Computed values

According to SevenNet-0 (machine-learned potential), Ta2NbCN2 (Imm2) has an E_form of -0.71 eV atom⁻¹.
At the r2SCAN meta-GGA level, Al2PtIr (Cmme, no. 67) shows an E_form of -0.91 eV atom⁻¹.
According to PET-OMat-S (machine-learned potential), MoV2TiN4 (P3m1, no. 156) has an E_form of -1.08 eV atom⁻¹.
According to r2SCAN meta-GGA, VTiN (P3m1, no. 156) has an E_form of -1.26 eV atom⁻¹.